First-principles data

PBEsol run on In3GaO6 (R3), Zn substituting for In (site 1 of 3), 1 in 12 (remark: doubtful) finished: net spin magnetization integrated over the cell = 1 Bohr magnetons
WC run on Zr₃Si₃N₈ (R3, #146), substitutional Ge impurity at the N site (Ge_N) (next to 3 Zr), 1 out of 16 finished: net spin magnetization integrated over the cell = 0.965 Bohr magnetons, maximum atom-resolved spin moment = 0.099 Bohr magnetons
PBE0 run on rocksalt stannous telluride (Fm3̄m, #225), neutral Sn-on-Te antisite (Sn_Te), supercell of 32 atoms (remark: doubtful) finished: net spin magnetization integrated over the cell = 2 Bohr magnetons
PBE+D3(BJ) run on ZrHfS₄ (P3̄m1, #164), neutral interstitial Hf (Hfᵢ), supercell of 36 atoms (remark: doubtful) finished: net spin magnetization integrated over the cell = 0.377 Bohr magnetons, maximum atom-resolved spin moment = 0.029 Bohr magnetons
WC run on Zn₅CdO₆ (P3m1, #156), neutral Zn monovacancy (V_Zn) (site 3 of 5), supercell of 36 atoms (remark: doubtful: the moment doesn't fit the electron count, so bands are partly filled on this k-mesh) finished: net spin magnetization integrated over the cell = 1.707 Bohr magnetons, maximum atom-resolved spin moment = 0.238 Bohr magnetons
PBE run on half-Heusler CoZrSb (F4̄3m, #216), substitutional Te impurity at the Sb site (Te_Sb), 1 out of 8 (remark: doubtful) finished: net spin magnetization integrated over the cell = 0.150 Bohr magnetons, maximum atom-resolved spin moment = 0.016 Bohr magnetons
r2SCAN+rVV10 run on chromium sesquioxide (R3̄c, #167), neutral Cr monovacancy (V_Cr), supercell of 40 atoms finished: net spin magnetization integrated over the cell = 0.000 Bohr magnetons, maximum atom-resolved spin moment = 2.779 Bohr magnetons
PBE+D3(BJ) run on ScBi2SbTe6 (Cm), neutral Bi-on-Te antisite (site 1 of 6), 30-atom cell (remark: doubtful: the moment doesn't fit the electron count, so bands are partly filled on this k-mesh) finished: net spin magnetization integrated over the cell = 0.525 Bohr magnetons, maximum atom-resolved spin moment = 0.037 Bohr magnetons
PBEsol run on Na₆S₅O (P3, #143), substitutional Sr impurity at the Na site (Sr_Na) (9-fold site), 1 out of 18 (remark: doubtful) finished: net spin magnetization integrated over the cell = 0.332 Bohr magnetons, maximum atom-resolved spin moment = 0.039 Bohr magnetons
PW91 run on zinc tin trioxide (R32, #155), neutral Zn-on-Sn antisite (Zn_Sn), supercell of 40 atoms (remark: doubtful: a missing or small moment may come from starting with too little spin, or none) finished: net spin magnetization integrated over the cell = 0.000 Bohr magnetons, maximum atom-resolved spin moment = 0.000 Bohr magnetons
PBEsol run on 4H-barium manganese trioxide (P6₃/mmc, #194), neutral Ba monovacancy (V_Ba) (site 1 of 2), supercell of 40 atoms (remark: not the ground state) finished: net spin magnetization integrated over the cell = 22 Bohr magnetons, maximum atom-resolved spin moment = 2.289 Bohr magnetons
PBE0 run on tetragonal strontium nickel molybdate, substitutional N impurity at the O site (N_O) (4-fold site), N doping level: 8.33% finished: net spin magnetization integrated over the cell = 3 Bohr magnetons